Computed values

compound & space group & case & theory & remark & result & experimental value \\
\hline
Cu3Au-type PtNi3 & - & +0.5% biaxial strain in the (001) plane & DFT-r2SCAN & - & calculated density 12.90 g/cm^3; mean distance to the closest neighbouring atom 2.561 Å; shortest Pt–neighbor distance in the first coordination shell 2.561 Å; maximum distance from Pt to its first-shell neighbors 2.574 Å; out-of-plane strain normal to (001) -0.538 % & - \\
CdSnPAs & I212121 & +2% biaxial strain in the (100) plane, other dimensions held & DFT-PBEsol & without LO-TO splitting & highest Γ-point phonon frequency 300 cm-1 & - \\
KNbO3 & #99 & -3% uniaxial strain along [001] & optB88-vdW & doubtful & strain energy Es 6.901 meV atom⁻¹; uniaxial stress (tension positive) -5.820 GPa & - \\
CoPdAgIn & #47 & +4.5% shear strain between [001] and [010] & HISS & without LO-TO splitting & highest Γ-point phonon frequency 191 cm-1 & - \\
Cs2FBr & #166 & - & DFT-HSE06 & - & formation energy per atom -2.30 eV atom⁻¹ & - \\
CdZn5S6 & #115 & - & PET-OMat-S (machine-learned potential) & - & V/N 21.1 Å³/atom & - \\
Sc5Al2N7 & #166 & +1.5% biaxial strain in the (0001) plane & DFT-r2SCAN & without LO-TO splitting & highest Γ-point phonon frequency 717 cm-1 & - \\
Ag2Pd3Sn2 & #160 & - & r2SCAN+D3(BJ) & - & V/N 18.0 Å³/atom & - \\
MgCd2HgO4 & R3m & - & PET-OMat-S (machine-learned potential) & - & Hill shear modulus 20.66 GPa; Hill Young's modulus EH 57.55 GPa; stiffness matrix element C11 115.7 GPa; stiffness matrix element C12 67.03 GPa; stiffness matrix element C13 70.85 GPa; stiffness matrix element C33 170.1 GPa & - \\
Te4As3PI4 & #156 & +2.4% uniaxial strain along [1-100] & r2SCAN+D3(BJ) & - & V/N 31.7 Å³/atom & - \\
NaGeCl3 & #161 & - & PET-OMat-S (machine-learned potential) & - & stiffness matrix element C44 3.54 GPa; ν (Hill average) 0.152; longitudinal acoustic velocity (polycrystalline average) 1.886 km s⁻¹; polycrystalline shear wave velocity 1.208 km s⁻¹; Debye temperature from elastic wave velocities 125.1 K & - \\
ordered Cs0.25K0.75H & #139 & +2.4% biaxial strain in the (001) plane, other dimensions held & DFT-r2SCAN & - & frequency of the lowest Γ-point optical mode (negative values denote imaginary frequencies) 56.60 cm-1; mean high-frequency relative permittivity 2.633; isotropically averaged refractive index n(λ → ∞) 1.623; Δn (ne − no) -0.009 & - \\
Nb9Fe2Ru & #12 & +2% biaxial strain in the (001) plane & MS-B86bl & - & density of states within about 0.4 eV of the Fermi energy 0.713 states/eV per atom & - \\
ZnS & #186 & +1% uniaxial strain along [1-100], other dimensions held & DFT-r2SCAN & - & theoretical minimum direct band gap 2.650 eV & unstrained ZnS (sphalerite, F-43m): band gap 3.54 eV (298 K) \\
Pd2In3 & P-3m1 & -2.4% biaxial strain in the (0001) plane, other dimensions held & TM & - & density of states within about 0.2 eV of the Fermi energy 0.269 states/eV per atom & - \\
Al6GaP3As4 & #160 & - & rVV10 & - & formation energy per atom -0.54 eV atom⁻¹ & - \\
AgIn2PS2 & #119 & - & PET-MAD-S 1.6 (machine-learned potential) & without LO-TO splitting & highest Γ-point phonon frequency 326 cm-1 & - \\
Na2MgZrSe4 & P2/m & - & WC & - & theoretical energy band gap 0.66 eV & - \\
GeBi2SeTe3 & #160 & +1.2% biaxial strain in the (11-20) plane & rVV10 & - & strain energy Es 1.884 meV atom⁻¹; mean in-plane stress σ∥ (positive = tensile) 0.750 GPa & - \\
BaZnOSe & #63 & - & DFT-PBEsol & - & static dielectric constant 20.9 & - \\
Li6YLuAs4 & #12 & +3% biaxial strain in the (100) plane, other dimensions held & DD-RSH-CAM+SOC & - & theoretical minimum direct band gap 0.651 eV & - \\
Ag3In & P-6m2 & - & rSCAN & doubtful & avg. Fermi velocity vF 11.66 10⁵ m/s & - \\
In2GaBSb2As2 & #25 & - & DFT-PBEsol & without LO-TO splitting & highest Γ-point phonon frequency 533 cm-1 & - \\
Ti6Al3C2N & #8 & +1.2% biaxial strain in the (010) plane & DFT-PBEsol & - & frequency of the lowest Γ-point optical mode (negative values denote imaginary frequencies) 161.1 cm-1 & - \\
Ti3Ta6Mo2W & #71 & - & DFT-HSE06 & - & V/N 17.1 Å³/atom & - \\
NbMoRh2Pt2Zn2 & #21 & - & DFT-r2SCAN & - & V/N 14.6 Å³/atom & - \\
Cs3KAuCl3 & #123 & - & MACE-MPA-0 (machine-learned potential) & - & bulk modulus B0 13 GPa & - \\
CClF3 & Cmc21 & at 2 GPa & rVV10 & without LO-TO splitting & highest Γ-point phonon frequency 1081 cm-1 & - \\
Nb6AlBi & Pm-3 & - & DFT-PBEsol & - & calculated density 9.184 g/cm^3; mean distance to the closest neighbouring atom 2.618 Å; a 5.235 Å; average distance from the Al site to its 12 nearest neighbors 2.904 Å & - \\
ordered MgBr0.5I1.5 & #6 & +1.5% uniaxial strain along [010] & rVV10 & - & strain energy Es 0.897 meV atom⁻¹; uniaxial stress (tension positive) 0.593 GPa & - \\
MnAgZnIn & #99 & -1.5% uniaxial strain along [110] & DFT-HSE06 & doubtful: it relaxed to a cell whose proportions differ from the given one's by over 8% & net magnetization 0.99 μB/atom & - \\
HfTi2Ir9 & P-3m1 & - & DFT-PBEsol & - & V/N 14.4 Å³/atom & - \\